DFT results

| Crystal | Case | Method | Remark | Intensity-weighted harmonic frequency ΣI_iω_i/ΣI_i [1/cm] |
|---|---|---|---|---|
| hydroxylated (-111) surface of monoclinic HfO2 with 2.3 terminal OH/nm² and 2.3 bridging OH/nm² | band of the umbrella of CH3 bonded to Si (2 modes per cell) at the reacting site after the step O-H* + SiMe2(NMe2)2 → O-SiMe2(NMe2)* + HNMe2, simulation cell of 1.3 nm² | rev-vdW-DF2 | such values missed their lab check in r2SCAN+rVV10; the product may have lower forms | 1232 |